Simulation summary

According to PBEsol, Mn<sub>3</sub>Fe<sub>2</sub> [P4/mmm] has a lowest ω<sub>opt</sub>(Γ) (< 0 if imaginary) of 102.4 1/cm.

According to PBEsol, ordered In<sub>0.5</sub>Ga<sub>1.5</sub>NAs [R3m] has a density of electronic states g(E) within roughly 0.2 eV on either side of the Fermi level of 0.255 states/eV per atom, an arithmetic mean of the Voigt and Reuss shear moduli of 29.53 GPa, a Hill-averaged Young's modulus of 79.40 GPa, an elastic tensor component C<sub>11</sub> of 116.7 GPa, an elastic tensor component C<sub>12</sub> of 57.54 GPa and an elastic tensor component C<sub>13</sub> of 63.90 GPa.

At the PBEsol level, PdPtGe [P4/nmm] shows a bulk modulus K of 185 GPa.

At the r2SCAN level, Sr<sub>3</sub>Ga<sub>2</sub>As<sub>4</sub> [C2/c] shows an E<sub>form</sub> of -1.06 eV atom⁻¹.